Calculated properties

compound  case  theory  remark  length of the shortest iridium–iridium bond [Å]  largest bonded Ir–Ir distance [Å]  Ir–Cl bond length to the adsorbate [Å]
Ir(111)-(2×2)-O (θ = 1/4, fcc sites)  surface Ir atom (bonded to 9 Ir, and to Cl of the adsorbate; 1.2 Å below the adsorbate-free surface's top heavy atom; one of 3 alike) beside reacted WOCl4 (split into Cl3OW (on Ir and O) and Cl (on Ir)), adsorbed at a surface density of 0.98 × 10¹⁴ per cm²  r2SCAN+rVV10  other products may be lower  2.69  2.76  2.31